DFT results

Al3GaO6 [Pna21] was studied in DFT (r2SCAN), where its ΔHf equals -2.98 eV per atom.
VNa3SeS3 [Cmc21] was studied in r2SCAN+rVV10, where its ΔHf equals -1.19 eV per atom.
Ir6GeP2 [P-3m1] was studied in DFT (r2SCAN), where its ΔHf equals -0.34 eV per atom.
BaGaSn [P63mc] was studied in DFT (r2SCAN), where its ΔHf equals -0.67 eV per atom.
Cs2LiAlBr6 [Fm-3m] was studied in r2SCAN+rVV10, where its ΔHf equals -1.71 eV per atom.
Within DFT-PBEsol, Ni2SrGeSi [I4mm] is found to have a ΔHf of -0.58 eV per atom.
Within r2SCAN+rVV10, Ba2PdTe [R-3m] is found to have a ΔHf of -1.21 eV per atom.
Within r2SCAN+rVV10, HgZnTe2 [R3m] is found to have a ΔHf of -0.33 eV per atom.
Within DFT (r2SCAN), Li8O3 [I4/mmm] is found to have a ΔHf of -1.48 eV per atom.
Within DFT (r2SCAN), NbPdSi [Pnma] is found to have a ΔHf of -0.71 eV per atom.
Within r2SCAN+rVV10, Sc2Ir2CdSb2 [P-4m2] is found to have a ΔHf of -0.65 eV per atom.
Within r2SCAN+rVV10, AgSbP2S6 [P21] is found to have a ΔHf of -0.29 eV per atom.
Within DFT (r2SCAN), Ga8In2Tl3Cu3 [P4/mmm] (no spin) is found to have a ΔHf of -0.03 eV per atom.
Li4TeO5 [P-1] was studied in hybrid DFT (HSE06), where its ΔHf equals -1.79 eV per atom.
Cu4KP2 [Cmmm] was studied in r2SCAN+rVV10, where its ΔHf equals -0.22 eV per atom.
Experimentally, NaTe3 (P-3c1) has a formation enthalpy of -210.6 kJ/mol. NaTe3 [Cmcm] was studied in r2SCAN+rVV10, where its ΔHf equals -0.35 eV per atom.
ZrMoO10P2 [P4/n] was studied in r2SCAN+rVV10, where its ΔHf equals -2.61 eV per atom.
PdTl2TeS [Pmc21] was studied in r2SCAN+rVV10, where its ΔHf equals -0.38 eV per atom.
Within DFT (r2SCAN), AuTi3O [Pm-3m] is found to have a ΔHf of -1.42 eV per atom.
Ti2BiAgO6 [I4mm] was studied in DFT (r2SCAN), where its ΔHf equals -2.31 eV per atom.
Be(N3)Cl [C2/m] was studied in r2SCAN+rVV10, where its ΔHf equals -0.42 eV per atom.
Y2Ge2NH [R3m] was studied in DFT (r2SCAN), where its ΔHf equals -1.01 eV per atom.
Within DFT (r2SCAN), Be3PtTi3Si2 [P-62m] is found to have a ΔHf of -0.68 eV per atom.
Re2O5N [P4/mmm] was studied in DFT (r2SCAN), where its ΔHf equals -1.33 eV per atom.